{"formula": "one tin atom incorporated substitutionally on the silicon sublattice of tetragonal MoSi2 at 4.5 Å below the Mo/Si-terminated (110) surface", "xc": "rev-vdW-DF2", "remark": "this method missed its lab check on pure metals", "E_sub (Sn replacing Si, solid α-Sn and solid Si references) [eV]": 1.99}
{"formula": "Ti_Zr in ZrSi2(021) (Si-terminated, site depth 1.1 Å)", "case": "axes c < a < b", "xc": "RPBE on rescaled rev-vdW-DF2 geometries", "remark": "the same calculation in rev-vdW-DF2 missed its lab check on pure metals", "substitution energy of Ti for Zr relative to bulk Ti and bulk Zr [eV]": 0.51, "energy of the impurity at this site relative to the same kind of site 4.6 Å deep (negative means more stable here) [eV]": -0.02}
{"formula": "Y on W's site in amorphous Ni55W45", "case": "mean over sites", "xc": "RPBE on r2SCAN geometries", "remark": "not checked against measurements; a learned potential made the glass; only 1 site gave a value", "substitutional energy with respect to bulk yttrium and bulk tungsten [eV]": 0.28}
{"formula": "Ti in place of one Si atom 0.3 Å below the Si-terminated C49-TiSi2(021) surface", "case": "axes a < c < b", "xc": "RPBE on rescaled rev-vdW-DF2 geometries", "remark": "the same calculation in rev-vdW-DF2 missed its lab check on pure metals; the real surface would probably be partly covered by its own adatoms", "substitution energy of Ti for Si relative to bulk Ti and bulk Si [eV]": 0.67, "energy of the impurity at this site relative to the same kind of site 5.1 Å deep (negative means more stable here) [eV]": -0.53}
{"formula": "Nb_Si in ScSi(010) (Sc-terminated, site depth 5.4 Å)", "case": "axes c < a < b", "xc": "RPBE on rescaled rev-vdW-DF2 geometries", "remark": "the same calculation in rev-vdW-DF2 missed its lab check on pure metals", "substitution energy of Nb for Si relative to bulk Nb and bulk Si [eV]": 3.51}
{"formula": "zirconium replacing one tantalum atom 0.6 Å below the nitrogen-terminated (10-11) face of ε-phase TaN", "xc": "RPBE on rescaled rev-vdW-DF2 geometries", "remark": "the same calculation in rev-vdW-DF2 missed its lab check on pure metals", "substitution energy of Zr for Ta relative to bulk Zr and bulk Ta [eV]": -1.43, "energy of the impurity at this site relative to the same kind of site 3.7 Å deep (negative means more stable here) [eV]": -0.34}
{"formula": "iridium replacing one host atom in the outermost plane of the molybdenum (100) surface", "xc": "RPBE on rescaled rev-vdW-DF2 geometries", "remark": "the same calculation in rev-vdW-DF2 missed its lab check on pure metals", "substitution energy of Ir for Mo relative to bulk Ir and bulk Mo [eV]": -1.07, "energy of the impurity at this site relative to the same kind of site 4.6 Å deep (negative means more stable here) [eV]": -1.15}
{"formula": "Hf in place of one Ni atom 1.6 Å below the Ni/Si-terminated NiSi(010) surface", "case": "axes b < a < c, Hf relaxes off the site", "xc": "RPBE on rescaled rev-vdW-DF2 geometries", "remark": "the same calculation in rev-vdW-DF2 missed its lab check on pure metals; metastable, as a structure with a displaced host atom lies lower", "ΔE for host + Hf(s) → host with Hf replacing one Ni + Ni(s, ferromagnetic) [eV]": 0.63, "energy of the impurity at this site relative to the same kind of site 5.0 Å deep (negative means more stable here) [eV]": -1.45}
{"formula": "amorphous W64B20N16 with one W atom replaced by In", "case": "mean over sites", "xc": "RPBE on r2SCAN geometries", "remark": "not checked against measurements; a learned potential made the glass", "substitutional energy with respect to bulk indium and bulk tungsten [eV]": 2.48}
{"formula": "hydrogen replacing one host atom in the outermost plane of the rhodium (100) surface", "case": "H sits at the side of the vacancy, whose formation is included", "xc": "BEEF-vdW on rescaled rev-vdW-DF2 geometries", "remark": "the same calculation in rev-vdW-DF2 missed its lab check on pure metals; metastable, as the impurity lies lower away from the site", "E_f(H_Rh) with μ_H = ½ E(H2, g) and μ_Rh from bulk Rh [eV]": 0.65, "energy of the impurity at this site relative to the same kind of site 3.7 Å deep (negative means more stable here) [eV]": -1.25}
{"formula": "Pd in place of one Ti atom 4.0 Å below the Al-terminated Al3Ti(110) surface", "xc": "BEEF-vdW on rescaled rev-vdW-DF2 geometries", "remark": "the same calculation in rev-vdW-DF2 missed its lab check on pure metals", "substitution energy of Pd for Ti relative to bulk Pd and bulk Ti [eV]": -0.05}
{"formula": "amorphous Ni60Nb40 with one Nb atom replaced by P", "case": "mean over sites", "xc": "PBEsol on r2SCAN geometries", "remark": "not checked against measurements; a learned potential made the glass; only 2 sites gave a value", "substitutional energy with respect to bulk phosphorus and bulk niobium [eV]": -0.63}
{"formula": "substitutional Cu impurity at a lattice site 2.3 Å beneath the (10-11) surface of Ru", "xc": "r2SCAN+rVV10 on rescaled rev-vdW-DF2 geometries", "remark": "the same calculation in rev-vdW-DF2 missed its lab check on pure metals", "substitution energy of Cu for Ru relative to bulk Cu and bulk Ru [eV]": 1.12, "energy of the impurity at this site relative to the same kind of site 4.4 Å deep (negative means more stable here) [eV]": 0.23}
{"formula": "one tungsten atom incorporated on the silicon sublattice of TiSi at 0.7 Å below the Si/Ti-terminated (210) face", "case": "axes b < c < a", "xc": "rev-vdW-DF2", "remark": "this method missed its lab check on pure metals", "substitution energy of W for Si relative to bulk W and bulk Si [eV]": 2.97, "energy of the impurity at this site relative to the same kind of site 5.0 Å deep (negative means more stable here) [eV]": -0.19}
{"formula": "H substituted for one Ti atom 0.2 Å below the TiN(100) surface", "case": "H sits at the side of the vacancy, whose formation is included", "xc": "BEEF-vdW on rescaled rev-vdW-DF2 geometries", "remark": "the same calculation in rev-vdW-DF2 missed its lab check on pure metals", "E_f(H_Ti) with μ_H = ½ E(H2, g) and μ_Ti from bulk Ti [eV]": 3.22}
{"formula": "Na on Zr's site in amorphous Ni50Zr50", "case": "mean over sites", "xc": "PBEsol on r2SCAN geometries", "remark": "not checked against measurements; a learned potential made the glass; only 2 sites gave a value", "substitutional energy with respect to bulk sodium and bulk zirconium [eV]": 2.04}
{"formula": "Nb in place of one Al atom in the top plane of the Al(111) surface", "xc": "BEEF-vdW on rescaled rev-vdW-DF2 geometries", "remark": "the same calculation in rev-vdW-DF2 missed its lab check on pure metals", "substitution energy of Nb for Al relative to bulk Nb and bulk Al [eV]": -0.44, "energy of the impurity at this site relative to the same kind of site 4.7 Å deep (negative means more stable here) [eV]": 0.75}
{"formula": "Ir in place of one Al atom 5.8 Å below the Al-terminated RuAl(100) surface", "xc": "r2SCAN+rVV10 on rescaled rev-vdW-DF2 geometries", "remark": "the same calculation in rev-vdW-DF2 missed its lab check on pure metals", "substitution energy of Ir for Al relative to bulk Ir and bulk Al [eV]": 2.33}
{"formula": "Rh in place of one Al atom in the top plane of the Al/Rh-terminated RhAl(110) surface", "xc": "BEEF-vdW on rescaled rev-vdW-DF2 geometries", "remark": "the same calculation in rev-vdW-DF2 missed its lab check on pure metals", "substitution energy of Rh for Al relative to bulk Rh and bulk Al [eV]": 2.35, "energy of the impurity at this site relative to the same kind of site 4.3 Å deep (negative means more stable here) [eV]": -0.60}
{"formula": "Si-terminated NbSi2(10-12) surface with one Si atom at 4.1 Å depth replaced by Pd", "xc": "BEEF-vdW on rescaled rev-vdW-DF2 geometries", "remark": "the same calculation in rev-vdW-DF2 missed its lab check on pure metals", "substitution energy of Pd for Si relative to bulk Pd and bulk Si [eV]": 1.54}
{"formula": "Al-terminated NiAl(100) surface with one Al atom at 5.7 Å depth replaced by Hf", "xc": "RPBE on rescaled rev-vdW-DF2 geometries", "remark": "the same calculation in rev-vdW-DF2 missed its lab check on pure metals; the clean slab may be magnetic", "substitution energy of Hf for Al relative to bulk Hf and bulk Al [eV]": 0.85}
{"formula": "In on W's site in amorphous W39Si23N38", "case": "mean over sites", "xc": "PBEsol on r2SCAN geometries", "remark": "not checked against measurements; a learned potential made the glass", "substitutional energy with respect to bulk indium and bulk tungsten [eV]": 1.27}
{"formula": "amorphous Ta39Al14N47 with one Ta atom replaced by W", "case": "mean over sites", "xc": "PBEsol on r2SCAN geometries", "remark": "not checked against measurements; a learned potential made the glass", "substitutional energy with respect to bulk tungsten and bulk tantalum [eV]": 1.48}
{"formula": "amorphous Cu50Ta50 with one Cu atom replaced by Sb", "case": "mean over sites", "xc": "DFT (r2SCAN)", "remark": "not checked against measurements; a learned potential made the glass; only 2 sites gave a value", "substitutional energy with respect to bulk antimony and bulk copper [eV]": 0.23}